1. zinc silicate (Zn2SiO4) (space group I-42d), uniaxially strained by -3% along [001]: PBEsol mean transverse strain 1.192 %
2. CGePb2 (space group R3m), uniaxially strained by -0.75% along [0001]: r2SCAN mean transverse strain 0.194 %
3. Ti5In4Ga (space group P4/mmm), +1.5% uniaxial strain along [110]: r2SCAN mean transverse strain -0.459 %
4. Ni7Pt (space group P-6m2), uniaxially strained by +1% along [11-20]: PBEsol mean transverse strain -0.315 %
5. S6SnTaTi (space group P3m1), uniaxially strained by +1% along [11-20]: r2SCAN+D3(BJ) mean transverse strain -0.217 %
6. S5SeTeZn7 (space group R3m), uniaxially strained by +0.5% along [0001]: HSE06 mean transverse strain -0.121 %
7. LiIn5S4Se4 (space group P-42m), +1% uniaxial strain along [110]: r2SCAN mean transverse strain -0.269 %
8. AlNaSe2 (space group I-42d), uniaxially strained by +0.8% along [110]: HSE06 mean transverse strain -0.413 %
9. CoIrSi2V2 (space group P-4m2), uniaxially strained by +1% along [110]: HSE06 mean transverse strain -0.316 %
10. Hg3S4Se2Zn3 (space group P3m1), uniaxially strained by +1.5% along [11-20]: HSE06 mean transverse strain -0.485 %
11. CuDy2Ga (space group P4/mmm), uniaxially strained by -0.75% along [001]: PBEsol (remark: not the ground state) mean transverse strain 0.281 %
12. Hg3S5Zn2 (space group I-4m2), uniaxially strained by +1% along [001]: HSE06 mean transverse strain -0.406 %
13. Mn2SiSnY (space group I4mm), uniaxially strained by -1% along [110]: PBEsol mean transverse strain 0.244 %
14. Cu2Al3 (space group P-3m1), +1.6% uniaxial strain along [1-100]: r2SCAN mean transverse strain -0.445 %
15. IrNi2Sc4Zn (space group R-3m), uniaxially strained by -1.5% along [1-100]: r2SCAN mean transverse strain 0.474 %
16. InPd5Zr4 (space group P4/mmm), uniaxially strained by -1% along [110]: r2SCAN mean transverse strain 0.379 %
17. silicon diselenide (SiSe2) (space group P-3m1), uniaxially strained by -2% along [11-20]: HSE06+D3 mean transverse strain 0.403 %
18. trirutile-type magnesium tantalate, uniaxially strained by -1.5% along [110]: HSE06 mean transverse strain 0.210 %
19. Pd20AgAu3 (space group I4/mmm), +0.8% uniaxial strain along [110]: r2SCAN mean transverse strain -0.356 %
20. IrCu6 (space group R-3m), -1% uniaxial strain along [0001]: r2SCAN mean transverse strain 0.240 %
21. tetragonal zinc phosphide, uniaxially strained by -1.2% along [001]: r2SCAN mean transverse strain 0.390 %
22. TiCoGe (space group P-62m), -0.8% uniaxial strain along [0001]: PBEsol mean transverse strain 0.310 %
23. Mg2S4Si (space group P-3m1), uniaxially strained by -2% along [11-20]: HSE06 mean transverse strain 0.614 %
24. δ′-dititanium nitride, uniaxially strained by +1.2% along [001]: r2SCAN mean transverse strain -0.201 %
25. H6MgSr2 (space group P-3m1), uniaxially strained by -1% along [11-20]: HSE06 mean transverse strain 0.184 %
26. Ir7Ni2Rh (space group P3m1), uniaxially strained by -1.5% along [0001]: r2SCAN mean transverse strain 0.460 %
27. MnCo3Ga2 (space group P-3m1), +1.2% uniaxial strain along [1-100]: r2SCAN mean transverse strain -0.351 %
28. defect chalcopyrite mercury gallium selenide, uniaxially strained by +2% along [001]: r2SCAN mean transverse strain -0.780 %
29. Rb2SnTe4Zn (space group I-42m), uniaxially strained by -1% along [001]: HSE06 mean transverse strain 0.166 %
30. μ-Nb6Co7 (space group R-3m), +1% uniaxial strain along [0001]: PBEsol mean transverse strain -0.303 %
31. Ag3Cd3Mg2 (space group P-6m2), uniaxially strained by -1.6% along [1-100]: r2SCAN mean transverse strain 0.482 %
32. CoGa3Ge2Sc3 (space group P-62m), uniaxially strained by -1.5% along [1-100]: r2SCAN mean transverse strain 0.356 %